DFT results

* Si: silicon with 1 Al added and 3 Si removed, in charge state +1, structure 67ad53: PBEsol energy referenced to the starting point -0.54 eV